[r²SCAN] Ca3CrN3 (Cmcm), (001) surface, 12.5 Å film (remark: doubtful): net magnetization = 0.14 Bohr magnetons per atom
[PBEsol+D3(BJ)] BeCd₂HgTe₄ (I-42m, #121): conduction-band effective mass = 0.06 m_0
[GGA-PBEsol] HfZrRe4 (P63mc): D(E) averaged from about 0.4 eV below to about 0.4 eV above EF = 0.896 states/eV per atom, mixing energy relative to HfRe₂ and ZrRe₂ in the P63/mmc structure = -0.370 meV per atom
[rev-vdW-DF2] In₂HfO₅, (001)-cut slab, approximately 11 Å thick, indexed in the unit cell of the ordered structure: ionization potential (IP) = 6.37 eV
[HSE12s] NaCl-type GaTe, (110) surface plane, slab thickness = 10.2 Å (remark: doubtful: it includes the strain energy of another functional's geometry): surface formation energy = 0.41 J m⁻²
[r²SCAN] V₅Ru₂ (C2/m, #12), (100) surface plane, slab thickness = 9.3 Å: mean distance to the closest neighbouring atom = 2.488 Å, height difference between the highest and lowest nuclei in the film = 8.376 Å, minimum nearest-neighbour distance = 2.435 Å
[rev-vdW-DF2] Pd6NiAl2 (Fmmm) (remark: doubtful: it includes the strain energy of another functional's geometry): E_f = -0.56 eV/atom
[GGA-PBEsol] Cd₄HgS₅ (Imm2, #44): mh* (harmonic average over directions) = 0.232 m_0
[DD-RSH-CAM] RbTlS2O8 (R32), V substituting for S, 1 in 8: net spin magnetization integrated over the cell = 1 Bohr magnetons
[GGA-PBEsol] Ag₃SF₂ (Immm, #71), (010) surface plane, slab thickness = 7.3 Å: surface formation energy = 0.43 J m⁻²
[r2SCAN+D3(BJ)-ATM] KLuO₂ (P6₃/mmc, #194) (remark: doubtful): conduction-band effective mass = 0.42 m_0
[PET-OMat-S (machine-learned potential)] WMoCr (P3m1, #156), (11-20) surface plane, slab thickness = 8.6 Å: surface formation energy = 3.00 J m⁻²
[HSE06] Nb₂GeO₆ (Cc, #9), bismuth substituting for niobium (Bi_Nb) (site 1 of 2), 12.5% Bi doping: computed largest spacing between adjacent energy levels near the Fermi level = 1.529 eV, computed electronic gap between occupied and empty levels = 1.529 eV
[BLYP] Mg2Si (P4/nmm): D(E) averaged from about 0.2 eV below to about 0.2 eV above EF = 0.272 states/eV per atom
[GGA-PBEsol] BaZn₂AlSn (I4mm, #107): D(E) averaged from about 0.2 eV below to about 0.2 eV above EF = 0.340 states/eV per atom, arithmetic mean of the Voigt and Reuss shear moduli = 25.39 GPa, Young's modulus (Voigt–Reuss–Hill average) = 65.71 GPa, C11 = 92.54 GPa, C12 = 24.40 GPa, C13 = 39.88 GPa
[SOGGA] BaZn₂Sb₂, (100)-cut slab, approximately 13 Å thick, indexed in the ordered unit cell, with Cu on the outermost Zn sites (remark: doubtful): D(E) averaged from about 0.2 eV below to about 0.2 eV above EF = 0.275 states/eV per atom
[r²SCAN] Y2Ni2Sn (P4/mbm), (100) surface, 3.6 Å film: D(E) averaged from about 0.2 eV below to about 0.2 eV above EF = 0.724 states/eV per atom
[HSE06] YNiZn₃ (P2₁/m, #11), (010) surface plane, slab thickness = 4.0 Å: vacuum work function = 3.42 eV
[HISS+SOC] In2GaAsSb2 (I-4m2), (100) surface, 8.8 Å film: CBM depth below vacuum = 3.76 eV
[HISS+SOC] YAgS2 (C2/m), (100) surface, 13.0 Å film: ionization potential (IP) = 5.79 eV
[HSE12s] PdCuTe₄ (P2/m, #10), neutral hydrogen interstitial (Hᵢ), periodic cell with 24 atoms: D(E) averaged from about 0.4 eV below to about 0.4 eV above EF = 0.434 states/eV per atom
[r²SCAN] Cd₃AsCl₂Br (Pm, #6), neutral vacancy on the bromine sublattice (V_Br), periodic cell with 28 atoms: average outward displacement of the defect's nearest neighbors = 0.325 Å, largest displacement of a host atom = 0.465 Å
[PET-OMat-S (machine-learned potential)] Cd₃SnSe₄ (I-42m, #121), lead substituting for tin (Pb_Sn), 1 in every 4 substituted: substitutional energy = -0.35 eV
[r²SCAN] Sr2Pd3InSn4 (P-4m2), neutral Sn vacancy (site 3 of 3), 30-atom cell, from the pure elements: defect formation energy = 1.13 eV
[HSE06] Pt2Ag3 (P42/m), (001) surface, 8.0 Å film (remark: doubtful: it includes the strain energy of another functional's geometry): surface formation energy = 1.29 J m⁻²
[r²SCAN] Mo4SSe4Te3 (Cm): computed largest spacing between adjacent energy levels near the Fermi level = 0.567 eV, computed electronic gap between occupied and empty levels = 0.567 eV
[r²SCAN] La₂AgF₈ (C2/m, #12), (010) surface plane, slab thickness = 5.6 Å: mean distance to the closest neighbouring atom = 2.227 Å, height difference between the highest and lowest nuclei in the film = 5.638 Å, minimum nearest-neighbour distance = 2.096 Å
[rev-vdW-DF2] BrCl (Cmcm, #63): conduction-band effective mass = 1.53 m_0
[r²SCAN] anti-ThCr2Si2-type La₂BiO₂, tantalum substituting for bismuth (Ta_Bi), 1 in every 5 substituted: D(E) averaged from about 0.4 eV below to about 0.4 eV above EF = 0.344 states/eV per atom
[HSE06+D3] Hf₃TiSe₈ (R-3m, #166): computed bandgap energy = 0.72 eV
[r²SCAN] RhCo (I4₁/amd, #141), (110) surface plane, slab thickness = 6.4 Å: vacuum work function = 4.60 eV
[GGA-PBEsol] Mg₅InGa₂ (C222, #21): E_f = -0.08 eV/atom